* Bi2Te3-type In2Te3 in R-3m, +1.2% biaxial strain in the (0001) plane: PBE+D2 D(E) averaged from about 0.2 eV below to about 0.2 eV above EF 0.278 states/eV per atom
* AlCuAuPt in Pmmm, external pressure of 9 GPa: WC D(E) averaged from about 0.2 eV below to about 0.2 eV above EF 0.353 states/eV per atom
* HgCoZr4 in I422: r²SCAN+rVV10 D(E) averaged from about 0.2 eV below to about 0.2 eV above EF 1.155 states/eV per atom
* Ti2W5 in Fmmm, +1.5% uniaxial strain along [001], other dimensions held: PBEsol D(E) averaged from about 0.2 eV below to about 0.2 eV above EF 0.904 states/eV per atom, elastic strain energy 3.784 meV atom⁻¹, uniaxial tensile stress (negative in compression) 5.464 GPa
* CsCl-type AlCo: LAK D(E) averaged from about 0.2 eV below to about 0.2 eV above EF 0.324 states/eV per atom
* L12 FePd3 in Pm-3m, biaxially strained by -1.2% in the (001) plane: WC D(E) averaged from about 0.2 eV below to about 0.2 eV above EF 0.815 states/eV per atom, average electron speed at the Fermi level 3.103 10⁵ m/s, degree of spin polarisation around EF -45.66 %, maximum local spin moment 3.312 Bohr magnetons [observed: unstrained FePd3 (AuCu3 type, Pm-3m): ordered moment 2.73 μB (for Fe, literature value, atomic order possibly incomplete)]
* CaMnCoP2 in I-4m2: PBEsol D(E) averaged from about 0.2 eV below to about 0.2 eV above EF 0.443 states/eV per atom
* NbSi3C2Ge2 in P3m1: PBE D(E) averaged from about 0.2 eV below to about 0.2 eV above EF 0.274 states/eV per atom
* Co2RbAs2 in I4/mmm: PBEsol D(E) averaged from about 0.2 eV below to about 0.2 eV above EF 0.437 states/eV per atom
* ThCr2Si2-type Pd2SrSb2 in I4/mmm, biaxially strained by -0.75% in the (001) plane: r2SCAN D(E) averaged from about 0.2 eV below to about 0.2 eV above EF 0.357 states/eV per atom
* Nb4Ta2C3 in P-3m1, ε_[1-100] = +1.5%, uniaxial: rev-vdW-DF2 (remark: doubtful) D(E) averaged from about 0.2 eV below to about 0.2 eV above EF 0.377 states/eV per atom
* Hf3TaS6Se2, sheet, +1.5% biaxial strain in its plane: PBE+rVV10L D(E) averaged from about 0.2 eV below to about 0.2 eV above EF 0.313 states/eV per atom
* Sn2Ag3Pd3 in Pmm2: PBE D(E) averaged from about 0.2 eV below to about 0.2 eV above EF 0.405 states/eV per atom
* Cd5SSe2Te2 in Imm2: LDA (remark: doubtful) D(E) averaged from about 0.2 eV below to about 0.2 eV above EF 0.224 states/eV per atom
* SnRuSr2O6 in Fm-3m: LDA D(E) averaged from about 0.2 eV below to about 0.2 eV above EF 0.457 states/eV per atom, degree of spin polarisation around EF -73.62 %, maximum local spin moment 0.988 Bohr magnetons
* Sn2Cd2Ti2Zr in Fmmm: PBE D(E) averaged from about 0.2 eV below to about 0.2 eV above EF 0.801 states/eV per atom
* Ge2InGaTe5 in P3m1: LDA D(E) averaged from about 0.2 eV below to about 0.2 eV above EF 0.365 states/eV per atom
* Ti3Co3GeSi2 in P-62m, at 12 GPa: PW91 D(E) averaged from about 0.2 eV below to about 0.2 eV above EF 0.697 states/eV per atom
* MoW in Amm2: PBEsol D(E) averaged from about 0.2 eV below to about 0.2 eV above EF 0.541 states/eV per atom
* MoTiN2 in P-3m1: PBEsol (remark: doubtful) D(E) averaged from about 0.2 eV below to about 0.2 eV above EF 0.256 states/eV per atom
* CuCeSrO4 in I4mm, external pressure of 10 GPa: PBE (remark: doubtful) D(E) averaged from about 0.2 eV below to about 0.2 eV above EF 0.503 states/eV per atom
* Sn2Cd2S3Te in Pmmm: WC D(E) averaged from about 0.2 eV below to about 0.2 eV above EF 0.195 states/eV per atom
* NbSSe, sheet, +1.5% biaxial strain in its plane: GFN1-xTB (tight binding) D(E) averaged from about 0.2 eV below to about 0.2 eV above EF 1.561 states/eV per atom, elastic strain energy 3.504 meV atom⁻¹, avg. in-plane σ2D (tension > 0) 1.022 N/m
* MoTaSe4 in P-6m2: r²SCAN+rVV10 D(E) averaged from about 0.2 eV below to about 0.2 eV above EF 0.403 states/eV per atom